compound & system & theory & remark & C_Q(⁶⁷Zn) [MHz] & EFG asymmetry parameter η \\
\hline
amorphous InGaZnO4 quenched at 270 K/ps & Zn atom (bonded to 5 O at 1.93 to 2.27 Å), undefected host, quenched structure no. 4 & DFT-r2SCAN & such values missed their lab check; a learned potential made the glass & 23.9 & 0.13 \\